Simulation summary

SC16 CuCl, electron carriers by HSE06 + SOC => thermopower at 600 K for a doping level of 1e+18 cm⁻³ -428 uV/K, thermopower at 600 K for a doping level of 1e+19 cm⁻³ -236 uV/K, thermopower at 600 K for a doping level of 1e+20 cm⁻³ -83 uV/K
Ba₃Lu₄O₉ in R32, No. 155, positive charge carriers (holes) by r2SCAN + SOC (remark: The holes are so heavy that they may hop rather than move in bands, which the calculation assumes) => thermopower at 600 K for a doping level of 1e+18 cm⁻³ 817 uV/K, thermopower at 600 K for a doping level of 1e+19 cm⁻³ 619 uV/K, thermopower at 600 K for a doping level of 1e+20 cm⁻³ 421 uV/K, thermopower at 600 K for a doping level of 1e+21 cm⁻³ 227 uV/K